With PBE0-D3(BJ)//ωB97X-D3(BJ), we obtain for the gas-phase dissociative ionization e⁻ + pyridine → C5H4N (SMILES [c]1ccncc1) + H⁺ + 2 e⁻ a thermochemical threshold energy at 0 K of 18.26 eV.
Calculations on the gas-phase dissociative electron attachment e⁻ + Mo(NtBu)H → Mo(NtBu) + H⁻ with PBE0-D3(BJ)//ωB97X-D3(BJ) (remark: not checked against measurements; a ground state's spin is unsure) yield a thermochemical threshold energy at 0 K of 2.59 eV.
Calculations on the gas-phase dissociative ionization e⁻ + HfH(vinyl)3 → Hf(vinyl)3⁺ + H + 2 e⁻ with B2GP-PLYP-D3(BJ)//ωB97X-D3(BJ) (remark: not checked against measurements) yield a thermochemical threshold energy at 0 K of 8.91 eV.
With ωB97M-V//ωB97X-D3(BJ), we obtain for dissociative electron attachment to gas-phase CHBr yielding H⁻ and CBr (remark: not checked against measurements; a ground state's spin is unsure) a thermochemical threshold energy at 0 K of 2.69 eV.
With B2GP-PLYP-D3(BJ)//ωB97X-D3(BJ), we obtain for dissociative ionization of gas-phase WCl$_4$(NH$_2$) by electron impact to give WCl$_3$(NH$_2$)⁺ + Cl + 2e⁻ (remark: not checked against measurements) a thermochemical threshold energy at 0 K of 10.69 eV.
Calculations on the gas-phase dissociative ionization e⁻ + As(NMe2)3 → As(NMe2)2⁺ + NMe2 + 2 e⁻ with r2SCAN-D4//ωB97X-D3(BJ) (remark: not checked against measurements) yield a thermochemical threshold energy at 0 K of 7.96 eV.
With CCSD(T)//ωB97X-D3(BJ), we obtain for the gas-phase dissociative ionization e⁻ + InMe(OSiH3) → InMe + SiH3O⁺ (rearranged) + 2 e⁻ (remark: not checked against measurements) a thermochemical threshold energy at 0 K of 8.94 eV.
Calculations on the gas-phase dissociative ionization e⁻ + PO(OMe) → PO + OCH3⁺ (rearranged) + 2 e⁻ with ωB97M-V//ωB97X-D3(BJ) (remark: not checked against measurements) yield a thermochemical threshold energy at 0 K of 11.50 eV.